| compound | symmetry | functional | density [g/cm³] | energy above competing phases [meV/atom] | cohesive energy [eV/atom] |
|---|---|---|---|---|---|
| MgHgSeS | R3m | r2SCAN+rVV10 | 5.44 | 99 | 2.96 |